DFT results

When α-mercurous molybdate is calculated with r2SCAN+rVV10, the bulk modulus K is 68 GPa.
When As2 Ni1 Ti2 (#194) is calculated with DFT (r2SCAN), the bulk modulus K is 144 GPa.
We ran DFT (r2SCAN) on Ca3 Ge4 Mg4 (#71) and found that its bulk modulus K is 53 GPa.
We ran DFT (r2SCAN) on In1 N1 Zr4 (#10) and found that its bulk modulus K is 122 GPa.
When Ag3 F6 Mn1 (#14) is calculated with r2SCAN+U, the bulk modulus K is 58 GPa.
When Y-211 (Y211) is calculated with DFT (r2SCAN), the bulk modulus K is 132 GPa.
When Sb3 Sn1 Te4 Y8 (#166) is calculated with r2SCAN+rVV10, the bulk modulus K is 64 GPa.
We ran DFT (r2SCAN) on Pb1 Pr2 Zn5 (#63) and found that its bulk modulus K is 72 GPa.
When Sr4YIn5 (P4/mmm) is calculated with DFT (r2SCAN), the bulk modulus K is 35 GPa.
When Mg1 Zn2 Zr1 (#123) is calculated with DFT (r2SCAN), the bulk modulus K is 89 GPa.
When Ag1 Cu1 Ti2 (#99) is calculated with DFT (r2SCAN), the bulk modulus K is 135 GPa.
When Cr4 Cu1 Mg1 Se8 (#216) is calculated with DFT (r2SCAN), the bulk modulus K is 74 GPa.
When Mg2 N2 Sr1 (#164) is calculated with DFT (r2SCAN), the bulk modulus K is 102 GPa.
We ran DFT (r2SCAN) on Cu2 Mg1 Si2 (#139) and found that its bulk modulus K is 109 GPa.
When Ba1 Nb1 O6 Te1 (#163) is calculated with DFT (r2SCAN), the bulk modulus K is 86 GPa.
When In1 Se6 Ti3 (#148) is calculated with r2SCAN+rVV10, the bulk modulus K is 27 GPa.